Formula & Case & Theory & Directionally averaged hole effective mass (harmonic mean) [m₀] & ΔE vs. the undeformed cell [meV atom⁻¹] & Average in-plane stress (tensile positive) [GPa] \\
\hline
Ruddlesden-Popper Sr$_2$ZrO$_4$ & under biaxial strain of -4.5% in the (001) plane & r2SCAN meta-GGA & 1.421 & 62.53 & -15.63 \\